| Crystal | Symmetry | Functional | Remark | Result |
|---|---|---|---|---|
| tetragonal Mg₅STe₄ | No. 119 | LMBJ | doubtful | hole mass (harmonic mean over directions) 0.645 m_e |
| monoclinic CsRbPdSe₂ | No. 12 | BEEF-vdW | doubtful | hole mass (harmonic mean over directions) 1.574 m_e |
| Ca2MgHg3O6 | C2/m | HSE | - | hole mass (harmonic mean over directions) 1.246 m_e; shear modulus (Hill average) 23.41 GPa; Young's modulus (Hill average) 64.02 GPa; highest zone-centre vibration of the computed cell 682.5 cm⁻¹; energy of mixing from MgHgO2 and CaHgO2 in the R-3m structure 17.31 meV/atom; Poisson's ratio (Hill average) 0.367 |
| rhombohedral BaSrCl₄ | No. 166 | BLYP | - | hole mass (harmonic mean over directions) 1.285 m_e |
| trigonal Sb₄TeSe₃Br₄ | No. 156 | rVV10 | - | hole mass (harmonic mean over directions) 0.577 m_e; shear modulus (Hill average) 13.56 GPa; Young's modulus (Hill average) 34.79 GPa; elastic constant C11 57.81 GPa; elastic constant C12 18.69 GPa; elastic constant C13 16.33 GPa |
| orthorhombic Ca₂MgTe₃ | No. 71 | r2SCAN+D3(BJ) | - | hole mass (harmonic mean over directions) 0.376 m_e; median energy of the optical transitions 5.231 eV |
| CsLiI2 | P4/nmm | r²SCAN | - | hole mass (harmonic mean over directions) 0.684 m_e |
| Ga2GeTe | I-42d | r²SCAN | - | hole mass (harmonic mean over directions) 0.099 m_e |